DFT results

Li substituting for Cu (site 1 of 2) in AuCu3 (space group I4/mmm) (1 in 24) was studied in PBEsol, where its density of states within about 0.4 eV of the Fermi level equals 0.297 states/eV per atom.

YHfB4 (space group P-3m1, no. 164) was studied in HSE03, where its density of states within about 0.4 eV of the Fermi level equals 0.198 states/eV per atom.

Within PBEsol, the (11-20) Ti4C2SbP surface (space group P-6m2, no. 187) (film 7.9 angstroms in thickness) is found to have a theoretical band gap of 0.0 eV.

Within optB88-vdW, gallium replacing aluminum (Ga_Al) (site 2 of 4) in Hf3NbAl8 (space group Cm, no. 8) (site fraction 1/24) is found to have a density of states within about 0.4 eV of the Fermi level of 0.414 states/eV per atom.